Computed values

| formula | symmetry | case | method | remark | change in unrelaxed cleavage energy per Cr atom with respect to the pristine crystal [eV] | rigid-block cohesive strength estimated at the separation of maximum traction in r2SCAN [GPa] | relative change in maximum cleavage stress with respect to the pristine crystal, estimated at the separation where the r²SCAN traction peaks [%] |
|---|---|---|---|---|---|---|---|
| Cu | Fm-3m | cleavage through a sheet of Cr on Cu sites in the (100) plane, 3.92 Cr per nm² or 1 per 4 primitive cells of the plane, neutral cell, cut between atomic planes 1.79 Å apart | RPBE on rescaled r²SCAN geometries | not checked against measurements | 0.15 | 18.4 | 0.8 |